monoclinic AlGaZrSc [P2/m, monoclinic] / r2SCAN / net moment: 0.00 μB per atom
KTlGa2I4 [P2/m] / r2SCAN+rVV10 / nearest neighbours (Ga–I): 3.29 Å / nearest neighbours (K–I): 3.46 Å / nearest neighbours (Tl–I): 3.47 Å
orthorhombic TiNa2Cl4 [Pbam, orthorhombic] / r2SCAN+U / electron density of states mass: 17 m_e / effective density of conduction states at 300 K: 1.8e+21 per cm³ / distance to the next conduction band of its spin: 0.00 eV / hole mass: 16 m_e / hole density of states mass: 8.7 m_e / effective density of valence states at 300 K: 6.5e+20 per cm³
orthorhombic SnBi2AgSe5 [Cmc21, orthorhombic] / r2SCAN+rVV10 / elastic constant (C44): 14.7 GPa / elastic constant (C55): 4.0 GPa / elastic constant (C66): 7.9 GPa
CuPuH2Cl8 [P-1] / r2SCAN+rVV10 / effective density of valence states at 300 K: 2.4e+20 per cm³ / distance to the next valence band of its spin: 0.03 eV / distance to the valence top of the other spin: 0.25 eV
NiAs-type nickel selenide / r2SCAN / elastic constant (C11): 166 GPa / elastic constant (C12): 72.0 GPa / elastic constant (C13): 66.1 GPa / elastic constant (C33): 131 GPa / elastic constant (C44): 39.4 GPa
rhombohedral FeF3·9H2O [R3, rhombohedral] / r2SCAN+U+rVV10 shifted to the HSE06 gap / refractive index at long wavelengths: 1.44 / electronic permittivity: 2.07 / refractive index at 589 nm: 1.45 / birefringence at long wavelengths: 0.006 / birefringence at 589 nm: 0.006 / Abbe number: 46
C10H8Cu3I3N2S [P-1] / r2SCAN+rVV10 / electron density of states mass: 6.0 m_e / effective density of conduction states at 300 K: 3.7e+20 per cm³ / distance to the next conduction band: 0.00 eV / hole mass: 7.2 m_e / hole density of states mass: 10 m_e / effective density of valence states at 300 K: 8.5e+20 per cm³